First-principles data

Calculations on the N(O)-N(O) associate in m-ZrO₂ (in its lowest form at each charge) with DD-r²SCAN (remark: the spin is unsure; its two charges lie on unlike sites or axes; not checked against measurements) yield a (+3/+2) charge transition level above the VBM of 2.58 eV, a d(ET − EV)/dp, +3/+2 level of 7 meV/GPa and a pressure dependence of the (+3/+2) level depth below EC, d(EC − ET)/dP of -5 meV/GPa.

With optB86b-vdW on r²SCAN geometries, we obtain for sodium diffusion via vacancies in tantalum nitride Ta₂N in P3̄1m (on Ta's site, paired with a vacancy of Ta) (remark: the same calculation in r2SCAN missed its lab check) an activation energy of diffusion at a fixed vacancy concentration of 3.68 eV.

Calculations on the reaction Zr(CH3)2Cp2* → Zr(CH3)Cp2* + CH3* on Al-terminated D023-ZrAl3(110) with RPBE//rev-vdW-DF2 (remark: the barrier may be too low, as DFT didn't follow the whole path; the barrier may be far too high, as the path may not begin at the reactant's lowest pose) yield a transition-state energy referenced to the vapour-phase reactant of 0.72 eV.

Calculations on an ordered monolayer of the phosphonic acid C6H6F9O3P (R-PO(OH)2 → RPO3H* + ½ H2, R = 1H,1H,2H,2H-perfluorohexyl) on bare TiN(100) (3.2 molecules per nm², 2 per cell) with optB88-vdW on rev-vdW-DF2 geometries (remark: not checked against measurements; noisy by about 0.05 eV) yield a substrate workfunction (WF) before SAM deposition of 3.19 eV.

With rev-vdW-DF2//r²SCAN+rVV10, we obtain for the etch step (*Ge)GeBr3 + Br2(g) → *GeBr + GeBr4(g) (Br2 breaking the last Ge-Ge back bond) on H-Ge(111) surface with each top Ge atom singly terminated (1.25 nm² cell) (remark: not checked against measurements) an energy of the separated products relative to the separated reactants of -1.44 eV.

With HSE, we obtain for Al on Hf's site next to W on Hf's site in monoclinic HfO2 in P21/c (charge 0, spin 1/2, about C1 symmetry, nucleus: Al with 6 O at 1.85 to 2.18 Å, part of the defect, 3.8 Å from the atom with the most spin) (remark: the isotropic part lacks core polarization) an isotropic component of the aluminum-27 hyperfine interaction of 1.78 MHz and an axial part b of the aluminum-27 hyperfine interaction (A∥ = A_iso + 2b) of 0.47 MHz.

Calculations on hydrolytic Si–O bond scission of Si(OH)₃-OH by H₃O⁺ in aqueous acid (1 further explicit water, etchant at 1 mol/L, associative path) with PBE0-D3(BJ)/SMD//B3LYP-D4 (remark: this method missed its lab check; in ωB97M-V/SMD it lies below a neighboring minimum, so is no barrier from that side; with so few waters the separated reactants lie too high, so the etchant seems too reactive) yield a Gibbs energy of activation for TS1 measured from the separated reactants (Si-O formation and H transfer, 25 °C) of 59.8 kJ/mol and a ΔG(TS2, Si–O cleavage + H transfer) vs. separated reactants at 25 °C of 59.6 kJ/mol.

With RPBE//rev-vdW-DF2, we obtain for Rh(CO)₂ adsorbed on Rh(111) already carrying 9.9 O adatoms per square nanometre (1.01 nm² cell) (remark: the same calculation in rev-vdW-DF2 missed its lab check on clean surfaces; a ligand is bound by another atom than usual; the search may have missed a lower arrangement of the layer) a ΔΔE_ads vs. clean surface (positive = weaker binding) of 0.68 eV.

Calculations on SiH₂(CH₃)₂ + HF → SiHF(CH₃)₂ + H₂ (in water) (undissociated molecules at 1 mol/L in pure water, no explicit solvent) with ωB97M-V/SMD//B3LYP-D4 (remark: checked against only a few measurements; the continuum hydrates HF too weakly) yield a Gibbs free energy change for the reaction at 25 °C of -113.7 kJ/mol and an electronic energy difference ΔEel (products minus reactants) of -109.2 kJ/mol.

Calculations on Cd(C) in C in Fd3̄m (charge +1, spin 3/2, about Td symmetry, nucleus: C with 4 C at 1.52 to 1.54 Å, 3.66 Å from the atom with the most spin, mean of 12 alike) with HSE yield a smallest-magnitude principal component of the carbon-13 HFC tensor of 1.55 MHz, a middle principal component of the carbon-13 HFC tensor (ordered by magnitude) of 1.67 MHz, a largest-magnitude principal value of the ¹³C hyperfine tensor of 3.34 MHz and a core-polarization contribution to the ¹³C isotropic hyperfine coupling constant of -0.45 MHz.

With PBEsol at r²SCAN's lattice, we obtain for Mgᵢ in Si-I (charge +1, Td symmetry) (remark: may depend on the cell's size and k-points) a ⟨d(Mg–Si)⟩ over 4 Si neighbors of the defect Mg of 2.512 Å.

With r²SCAN, we obtain for an O atom (bonded to 1 Ga and 2 Zn; 2.64 Å from the defect) at an O vacancy holding one H (charge +1; as H on metal; the missing O was bonded to 2 Ga and 1 Zn; nearest metals Ga at 1.9 Å, Ga at 2.0 Å, Zn at 2.6 Å, Zn at 3.0 Å and Zn at 3.4 Å) in amorphous GaZnO_x (Ga/Zn = 1/5) (remark: not checked against measurements; a learned potential made the glass; without the cell's charged background, about 0.2 eV higher per unit of positive charge; with the core hole its sign may differ) an initial-state O 1s binding energy relative to the average for oxygen in the defect-free film of 0.08 eV and an initial-state ΔBE(O 1s) vs. the same atom without the defect of 0.26 eV.

Calculations on the Zn(In)-Mo(In) associate in bixbyite In₂O₃ in Ia3̄ (in its lowest form at each charge) with HSE (remark: not checked against measurements) yield a (+2/+1) charge transition level above the VBM of 1.96 eV, a d(ET − EV)/dp, +2/+1 level of -12 meV/GPa and a pressure dependence of the (+2/+1) level depth below EC, d(EC − ET)/dP of 49 meV/GPa.

Calculations on the band of the Si-O stretch of OH bonded to Si (the higher in wavenumber of 2 such; one mode per cell) at the reacting site before the step O-H* + MoO2Cl2 → O-MoO2Cl* + HCl on 4H-SiC(0001), with one OH on each top Si atom (1.0 nm² cell) with rev-vdW-DF2 (remark: an idealized termination) yield an average interatomic distance in the bonds that stretch of 1.670 Å.

Calculations on Si–As bond cleavage in Si(OH)₃–AsH₂ (cluster model of As-doped Si) by aqueous HF₂⁻ (3 further explicit waters, etchant at 1 mol/L, associative path) with ωB97M-V/C-PCM//B3LYP-D4 (remark: this method missed its lab check) yield a G(INT2) − G(separated reactants) at 25 °C (bond broken, new group on the center) of -2.6 kJ/mol and a G(TS3, H transfer) − G(isolated reactants) at 25 °C of 3.5 kJ/mol.

With LAK on r²SCAN geometries, we obtain for an O atom (bonded to 2 Ga and 1 Zn; 2.55 Å from the defect) at an O vacancy (charge +2; the missing O was bonded to 2 Ga and 1 Zn; nearest metals Ga at 2.1 Å, Zn at 2.1 Å, Ga at 2.5 Å, Zn at 2.8 Å and Ga at 3.1 Å) in amorphous GaZnO_x (Ga/Zn = 2/1) (remark: such values missed their lab check; a learned potential made the glass; includes a lasting rearrangement of the glass) a ¹⁷O NMR quadrupolar coupling parameter C_Q of 6.02 MHz.

With PBE0-D3(BJ)//ωB97X-D3(BJ), we obtain for gaseous RhO2 (name: rhodium dioxide) an electron affinity (adiabatic) of 2.57 eV.

With transition-state theory on HSE06-D3(BJ)//r²SCAN+rVV10, we obtain for the reaction N-H* + InMe3 → N-InMe2* + CH4 (first ligand exchange) on amorphous Si3N4 with 4.3 NH2 and 4.3 NH per nm² (1.16 nm² cell) (remark: r2SCAN+rVV10 missed its lab check on barriers; its edge-sharing tetrahedra may be unusually reactive; one patch of a glass that a learned potential made) a log10 of the pseudo-first-order rate constant (s⁻¹) for reaction of a free site with the gas at 1 Torr and 300 °C of 2.0, a log10 of the pseudo-first-order rate constant (s⁻¹) for reaction of a free site with the gas at 1 Torr and 400 °C of 1.8, a log10 k for the surface reaction of the adsorbed reactant (k in s⁻¹, 100 °C) of -2.2, a log10 k for the surface reaction of the adsorbed reactant (k in s⁻¹, 200 °C) of 1.1, a log10 k for the surface reaction of the adsorbed reactant (k in s⁻¹, 300 °C) of 3.2 and a log10 k for the surface reaction of the adsorbed reactant (k in s⁻¹, 400 °C) of 4.7.

With binary-encounter-Bethe (BEB) theory on Hartree-Fock orbitals with an ωB97M-V threshold, we obtain for gaseous Co(C2H4)2 (name: bis(ethylene)cobalt) (remark: not checked against measurements; its ionization threshold is unsure; spin-contaminated) a total electron impact ionisation cross-section at 8 eV of 0.167 Å², a total electron impact ionisation cross-section at 10 eV of 0.753 Å², a total electron impact ionisation cross-section at 12 eV of 1.46 Å², a total electron impact ionisation cross-section at 15 eV of 2.76 Å² and a total electron impact ionisation cross-section at 20 eV of 5.39 Å².

With r²SCAN-D4/SMD//B3LYP-D4, we obtain for the oxidation of the Si–H bond in the silicon cluster model SiH(SiH₃)₂–H by aqueous H₂O₂ (2 further explicit waters, etchant at 1 mol/L, an alternative to the lowest path found, one-step oxidation) (remark: this method missed its lab check; a closed shell was kept, though an open one is lower) a Δ‡G at 25 °C (greatest increase from the reactants or any preceding local minimum) of 101.0 kJ/mol.

With a collision-limit estimate on CCSD(T)//PBE0-D3(BJ), we obtain for the gas-phase reaction CuCl2 → CuCl + Cl (remark: not checked against measurements; a large T1 diagnostic; the program warned about an electronic state) a log10 of the upper limit to the high-pressure-limit rate constant (s⁻¹) at 200 °C of -10.3, a log10 of the upper limit to the high-pressure-limit rate constant (s⁻¹) at 300 °C of -5.6 and a log10 of the upper limit to the high-pressure-limit rate constant (s⁻¹) at 400 °C of -2.4.

With DD-PBE0 on HSE06 geometries, we obtain for the N(O)-Ge(Y) associate in cubic Y₂O₃ in Ia3̄ (charge +1, spin 1/2, on the Y site with 6 O at a mean 2.28 Å, about C1 symmetry, nucleus: Y with 5 O at 2.18 to 2.34 Å and 1 N at 2.61 Å, 2.61 Å from the atom with the most spin) (remark: the isotropic part lacks core polarization) an isotropic part of the ⁸⁹Y hyperfine tensor of -3.54 MHz and an anisotropic ⁸⁹Y hyperfine parameter b (A∥ = a + 2b) of -2.53 MHz.

With PBEsol on r²SCAN geometries, we obtain for In migration by the vacancy mechanism in MoC in P-6m2 (on C's site, paired with a vacancy of C) (remark: the same calculation in r2SCAN missed its lab check; an upper bound) an activation energy of diffusion at a fixed vacancy concentration of 2.09 eV.

With DD-RSH-CAM, we obtain for Sr on Al's site in Ga7AlAs8 in F-43m (an ordered alloy) (remark: spin-orbit coupling matters here, and is left out; may be too deep; this method missed its lab check) a (0/-1) charge transition level above the VBM of 0.49 eV and a (0/-1) charge transition level below the CBM of 1.22 eV.